Computed values

rev-vdW-DF2//r2SCAN+rVV10 run on initially clean Pd(100) after adsorption of 19.8 Cl atoms per nm², reaction 1/2 Cl2(g) → Cl(surface), 1.21 nm² cell (remark: r2SCAN+rVV10 missed its lab check; a rebuilt layer, which a real surface needn't reach; its electronic state is in doubt; r2SCAN+rVV10's magnetism here may be an artefact) finished: average reaction energy from zero to this coverage = -1.10 eV, average reaction energy from 13.2 per nm² to this coverage = -0.81 eV